Simulation summary

PBE+D3(BJ) run on Cu₃InO₂(0001) surface [R-3m, rhombohedral], 9.8 Å film (remark: doubtful: it includes the strain energy of another functional's geometry) finished: specific surface energy = 0.34 J m⁻²
PBE+D3 run on Ga2TeSe [P3m1] finished: direction-averaged hole mass mh (harmonic mean) = 0.174 mₑ